First-principles data

the gas-phase reaction CH3CH2NCH2 → C2H4 + CH2NH | rev-vdW-DF2//PBE0-D3(BJ) (remark: not checked against measurements) | reaction enthalpy at 298 K: 95.3 kJ/mol
gas-phase formation of WO(CH3S)F3 and HF from WOF4 and CH3SH by protonolysis | r²SCAN-D4//ωB97X-D3(BJ) (remark: the same calculation in ωB97M-V missed its lab check on transition metals' reaction enthalpies) | reaction enthalpy at 298 K: 53.7 kJ/mol
gas-phase ligand exchange Nb((CH3)3CN)(N(CH3)2)3 + Al(CH3)2Cl → Nb((CH3)3CN)(N(CH3)2)2Cl + Al(N(CH3)2)(CH3)2 | r²SCAN-D4//ωB97X-D3(BJ) (remark: not checked against measurements) | reaction enthalpy at 298 K: -26.9 kJ/mol
gas-phase formation of SiI2(OCH3)2 and H2 from SiHI2OCH3 and CH3OH by protonolysis | PBE0-D3(BJ)//ωB97X-D3(BJ) | reaction enthalpy at 298 K: -97.6 kJ/mol
gas-phase formation of ZrH4 and HCl from ZrH3Cl and H2 by protonolysis | PBE0-D3(BJ)//ωB97X-D3(BJ) (remark: the same calculation in ωB97M-V missed its lab check on transition metals' reaction enthalpies) | reaction enthalpy at 298 K: 211.3 kJ/mol
gas-phase protolysis RhCp(CO)2 + CH3CH2OH → Rh(CH3CH2O)(CO)2 + CpH | ωB97M-V//ωB97X-D3(BJ) (remark: this method missed its lab check on transition metals' reaction enthalpies) | reaction enthalpy at 298 K: 149.9 kJ/mol | Gibbs energy of reaction at 100 °C and 1 bar: 149.5 kJ/mol | Gibbs energy of reaction at 200 °C and 1 bar: 149.5 kJ/mol | Gibbs energy of reaction at 300 °C and 1 bar: 149.5 kJ/mol | Gibbs energy of reaction at 400 °C and 1 bar: 149.6 kJ/mol
the gas-phase protolysis Si(CH3)3(N(CH3)2) + CH3C(O)OH → Si(CH3)3(OC(CH3)(O)) + HN(CH3)2 | PBE0-D3(BJ)//ωB97X-D3(BJ) | reaction enthalpy at 298 K: -46.2 kJ/mol
exchange reaction TaHF4(g) + SiH4(g) → TaH2F3(g) + SiH3F(g) | PW6B95-D3(BJ)//ωB97X-D3(BJ) (remark: not checked against measurements) | reaction enthalpy at 298 K: 62.3 kJ/mol
gas-phase formation of SiH3Cl and HCl from SiH2Cl2 and H2 by protonolysis | ωB97M-V//ωB97X-D3(BJ) | reaction enthalpy at 298 K: 82.2 kJ/mol | Gibbs energy of reaction at 100 °C and 1 bar: 74.8 kJ/mol | Gibbs energy of reaction at 200 °C and 1 bar: 73.1 kJ/mol | Gibbs energy of reaction at 300 °C and 1 bar: 71.7 kJ/mol | Gibbs energy of reaction at 400 °C and 1 bar: 70.4 kJ/mol
gas-phase protolysis TiCpCl3 + HCOOH → Ti(HCOO)Cl3 + CpH | r²SCAN-D4//ωB97X-D3(BJ) (remark: the same calculation in ωB97M-V missed its lab check on transition metals' reaction enthalpies) | reaction enthalpy at 298 K: 37.0 kJ/mol
insertion B(CH3)3(g) + GeH2(g) → CH3B(CH3)GeH2CH3(g) | ωB97M-V//ωB97X-D3(BJ) | reaction enthalpy at 298 K: -117.7 kJ/mol | Gibbs energy of reaction at 100 °C and 1 bar: -65.5 kJ/mol | Gibbs energy of reaction at 200 °C and 1 bar: -51.7 kJ/mol | Gibbs energy of reaction at 300 °C and 1 bar: -38.2 kJ/mol | Gibbs energy of reaction at 400 °C and 1 bar: -24.9 kJ/mol
gas-phase protolysis MoO2(acac)2 + HN(CH3)2 → MoO2(N(CH3)2)(acac) + Hacac, Hacac: acetylacetone (enol), acac: acetylacetonate | r²SCAN-D4//ωB97X-D3(BJ) (remark: the same calculation in ωB97M-V missed its lab check on transition metals' reaction enthalpies) | reaction enthalpy at 298 K: 41.0 kJ/mol
gas-phase reaction MoCp2 + Si(NH2)(OSiH3)3 → MoH(NHSi(OSiH3)3)Cp2, second reactant: a molecular model of an amino group on oxide; surface modeled: silicon oxynitride | r²SCAN-D4//ωB97X-D3(BJ) (remark: not checked against measurements) | reaction enthalpy at 298 K: -101.0 kJ/mol
the gas-phase protolysis AlH(CH3)2 + (CH3)3CNH2 → Al((CH3)3CNH)(CH3)2 + H2 | PBE0-D3(BJ)//ωB97X-D3(BJ) | reaction enthalpy at 298 K: -80.4 kJ/mol
the gas-phase insertion MoCp2Cl2 + SiH2 → Mo(SiH2Cl)Cp2Cl | PW6B95-D3(BJ)//ωB97X-D3(BJ) (remark: the same calculation in ωB97M-V missed its lab check on transition metals' reaction enthalpies) | reaction enthalpy at 298 K: -339.9 kJ/mol
gas-phase protolysis SiH(N(CH3)2)3 + N2H4 → SiH(N(CH3)2)2(NHNH2) + HN(CH3)2 | PBE0-D3(BJ)//ωB97X-D3(BJ) | reaction enthalpy at 298 K: 2.5 kJ/mol